DFT (r2SCAN) gives crystalline InGaZnO4 (R3m) at a substitutional Sn doping level of 3.1×10²¹/cm³ (In-site fraction 25%) (crystal with Ga and Zn in separate layers, periodic array of neutral dopants, at the undoped r2SCAN lattice, site symmetry 3m) (remark: not checked against measurements) an average Sn nearest-neighbor distance of 2.116 angstrom, a shortest bond length around Sn of 2.114 angstrom, a largest first-shell Sn–neighbor separation of 2.119 angstrom, a distance of Sn from the ideal lattice position of 0.01 angstrom and an average bond length of the replaced host atom before doping of 2.188 angstrom.

transition-state theory on r2SCAN+rVV10 predicts that tetrakis(dimethylamido)hafnium adsorbed on a full inhibitor layer of benzenethiol (bound by PhSH → C6H5S* + ½ H2; 5.4 per nm²), less one molecule per cell, on bare Cu(111) surface (1.48 nm² cell, gas at 10 Pa) (remark: not checked against measurements; with estimated vibrations) has a lg θ_eq for molecular adsorption at 250 °C, with no reactions considered of -9.7.

HSE06 (relaxed in HSE06) predicts that O-site F in amorphous Ga-Zn mixed oxide ([Ga]:[Zn] = 5:1) (at an O site originally bonded to Ga at 1.85 Å, Ga at 1.86 Å, Ga at 1.96 Å, Fermi level at the conduction band minimum, against ½F2 and ½O2) (remark: a learned potential made the glass; not checked against measurements; one site in one model; may include the glass's own relaxation) has a defect formation energy, q = +1 of 0.25 eV and a defect formation energy, q = -1 of 0.52 eV.

DFT (LDA) predicts that wurtzite GaN with Li on 2.08% of the cation sites and Hf on 4.17% of the cation sites (stress-free, one quasi-random Ga45Hf2LiN48 cell) (remark: the same calculation in r2SCAN+rVV10 missed its lab check) has an ε_∞,⊥ of 5.77 and an ε∞ (E ∥ c) of 5.97.